palmierite-type Sr<sub>3</sub>V<sub>2</sub>O<sub>8</sub>(01-12)/rhombohedral CaCN<sub>2</sub>(01-12) stack by r2SCAN+rVV10 => ideal work of separation (W<sub>sep</sub>) 1.14 J/m^2, minimum atom–atom distance between film and substrate 2.32 Å, potential step due to the interface dipole -0.277 eV
cubic Si(110)/α-CdP<sub>2</sub>(100) stack by r2SCAN+rVV10 => ideal work of separation (W<sub>sep</sub>) 1.43 J/m^2, minimum atom–atom distance between film and substrate 2.34 Å, potential step due to the interface dipole 1.07 eV
α-Ta(100)/rhombohedral InF<sub>3</sub>(11-20) stack by r2SCAN+rVV10 (remark: this method failed a lab check: work of separation) => ideal work of separation (W<sub>sep</sub>) 2.91 J/m^2
P4/nmm LaOBr(001) on C2/c Ba2ZnO3(001) by r2SCAN+rVV10 => ideal work of separation (W<sub>sep</sub>) 0.276 J/m^2, minimum atom–atom distance between film and substrate 3.23 Å, potential step due to the interface dipole 0.171 eV
fcc Pt(111)/cubic CdS(111)A stack by r2SCAN+rVV10 (remark: this method failed a lab check: work of separation) => ideal work of separation (W<sub>sep</sub>) 2.00 J/m^2
orthorhombic SrZnO<sub>2</sub>(100)/α-Al<sub>4</sub>SiC<sub>4</sub>(10-10) stack by r2SCAN+rVV10 => ideal work of separation (W<sub>sep</sub>) 1.86 J/m^2, minimum atom–atom distance between film and substrate 1.73 Å, potential step due to the interface dipole -0.667 eV
cubic KCl(100)/tetragonal Ba<sub>2</sub>OTe(001) stack by r2SCAN+rVV10 => ideal work of separation (W<sub>sep</sub>) 0.231 J/m^2, minimum atom–atom distance between film and substrate 3.38 Å, potential step due to the interface dipole -0.156 eV
trigonal CaO<sub>2</sub>H<sub>2</sub>(0001)/α-GaGeTe(0001) stack by r2SCAN+rVV10 => ideal work of separation (W<sub>sep</sub>) 0.205 J/m^2, minimum atom–atom distance between film and substrate 2.62 Å, potential step due to the interface dipole -0.161 eV